With r2SCAN, we obtain for interstitial N at the metastable form of the coincidence interface of NiAl(110) with N-terminated wurtzite AlN(000-1) (most stable interstitial site that displaces no host atom, one solute atom per 0.93 nm², matched at 8:11 surface cells, rotated by 12.4°, AlN strained by 3.7% and -2.7%) (remark: not checked against measurements; an idealized interface, with no sites tried inside the AlN; the clean interface may be only metastable; may depend strongly on the coverage) an energy of the segregated solute minus that of the solute at an interstitial site in bulk NiAl of -1.72 eV.